At the HSE06 level, neutral V_O (next to 1 Sc) in rhombohedral lanthanum scandium oxide (La3ScO6) (R-3, #148) (40-atom cell, from the pure elements) (remark: doubtful: it includes the strain energy of another functional's geometry) shows a defect formation enthalpy ΔHf of 6.7 eV.
At the PBEsol level, neutral V_As (site 4 of 5) in monoclinic B6As5Sb (Pm, #6) (48-atom cell, from the pure elements) shows a defect formation enthalpy ΔHf of 5.8 eV.
At the r²SCAN+rVV10 level, a neutral In-on-Ni antisite in Ni3AuIn2 (P-6m2) (36-atom cell, from the pure elements) shows a defect formation enthalpy ΔHf of 0.4 eV.
At the r²SCAN+SOC level, neutral V_Pd (site 2 of 5) in tetragonal Zr-Pd-In compound ZrPd14In (P4/mmm, #123) (32-atom cell, from the pure elements) (remark: doubtful: it includes the strain energy of another functional's geometry) shows a defect formation enthalpy ΔHf of 1.1 eV.
At the PBEsol level, neutral H_i in tetragonal ordered Mg0.5Hg0.5Te (P-4m2, #115) (32-atom cell, from the pure elements) (remark: doubtful) shows a defect formation enthalpy ΔHf of 1.2 eV.
According to r2SCAN, neutral V_Se (site 1 of 3) in monoclinic Pb5SnSe3Te3 (Cm, #8) (36-atom cell, from the pure elements) has a defect formation enthalpy ΔHf of 2.6 eV.
At the PET-OMat-S (machine-learned potential) level, neutral Sr_In (6-fold site) in cubic Sr-In compound SrIn5 (F-43m, #216) (24-atom cell, In-rich) shows a defect formation enthalpy ΔHf of 1.0 eV.
At the PET-OMat-S (machine-learned potential) level, neutral Ga_Ca in tetragonal Ca-Pt-Pd-Ga compound CaPtPdGa2 (P4/nmm, #129) (30-atom cell, from the pure elements) (remark: doubtful: it relaxed to a cell whose proportions differ from the given one's by over 8%) shows a defect formation enthalpy ΔHf of 2.6 eV.
According to PBEsol, neutral V_Te (site 3 of 3) in trigonal W2Mo2S5Te3 (P3m1, #156) (48-atom cell, from the pure elements) (remark: doubtful: it includes the strain energy of another functional's geometry) has a defect formation enthalpy ΔHf of 1.8 eV.
According to PBEsol, neutral H_i in monoclinic Ta4CN (C2/m, #12) (36-atom cell, from the pure elements) has a defect formation enthalpy ΔHf of 0.0 eV.
At the PBEsol level, neutral Hf_Ge (site 1 of 2) in orthorhombic HfSnGe2O8 (Imm2, #44) (36-atom cell, from the pure elements) shows a defect formation enthalpy ΔHf of -5.4 eV.
At the r²SCAN+D3(BJ)-ATM level, neutral V_Rh (4-fold site) in hexagonal calcium rhodium arsenide (CaRh6As4) (P-6m2, #187) (33-atom cell, from the pure elements) shows a defect formation enthalpy ΔHf of 1.0 eV.